DFT results

When C$_{12}$H$_{12}$Cl$_2$CoN$_2$ [P$\bar{1}$, No. 2] is calculated with r²SCAN+rVV10, the mean Bader basin volume V$_{Bader}$ of N is 13.6 Å³, the mean Bader basin volume V$_{Bader}$ of H is 6.5 Å³, the mean Bader basin volume V$_{Bader}$ of Co is 12.2 Å³, the mean Bader basin volume V$_{Bader}$ of C is 10.3 Å³ and the mean Bader basin volume V$_{Bader}$ of Cl is 32.9 Å³.
When Mg2Ir2Zn3 [C2/m] is calculated with r²SCAN, the mean Bader basin volume V$_{Bader}$ of Mg is 6.0 Å³, the mean Bader basin volume V$_{Bader}$ of Ir is 27.4 Å³ and the mean Bader basin volume V$_{Bader}$ of Zn is 15.1 Å³.